| compound | space group | system | functional | remark | result |
|---|---|---|---|---|---|
| Zr3Co2In3 | P31m | - | r2SCAN+rVV10 | - | electronic density of states near the Fermi level (within about 0.4 eV) 0.545 states/eV per atom |
| Ca<sub>2</sub>Pd<sub>2</sub>Si | Fdd2 | neutral Si-on-Pd antisite defect, 30-atom cell | DFT-PBEsol | - | electronic density of states near the Fermi level (within about 0.4 eV) 0.404 states/eV per atom |
| NdY<sub>3</sub>S<sub>6</sub> | P2<sub>1</sub>/m | - | DFT (r2SCAN) | - | largest single-site spin moment (m<sub>max</sub>) 2.722 Bohr magnetons |
| Ga<sub>3</sub>Al<sub>2</sub>P<sub>4</sub>Sb(11-20) surface | R3m | 3.9 Å film | HISS | - | calculated energy gap 2.8 eV |
| FeSi | Pm-3m | Ta substituting for Fe, 1 in 16 | optB88-vdW | - | electronic density of states near the Fermi level (within about 0.4 eV) 0.443 states/eV per atom |
| Ir<sub>7</sub>Rh<sub>3</sub>(010) surface | C2/m | 7.6 Å film | OFR2 | doubtful: it includes the strain energy of another functional's geometry | surface energy σ 3.1 J/m² |
| Ga<sub>2</sub>GeO<sub>5</sub> | Pnnm | P substituting for O (site 2 of 4), 1 in 20 | DFT-PBEsol | - | total spin magnetic moment of the cell 1 Bohr magnetons; largest single-site spin moment (m<sub>max</sub>) 0.376 Bohr magnetons |
| HfNb3In2 | P1 | - | MACE-MPA-0 (machine-learned potential) | - | average volume per atom 20 Å³ per atom |